Computed values

interstitial O near the a-SiO₂/a-InGaZnO₄ interface (model 2), 4.0 Å deep in a-InGaZnO₄ from interface 2, coordination 2 In + 1 Zn (q = +2), 2 In + 1 Zn (q = -2) by HISS (remark: one site in one model; the defect moves or rebonds away from this site; the same calculation in HSE06 missed its lab check) -> (+1/0) charge transition level above the a-InGaZnO₄ VBM 1.67 eV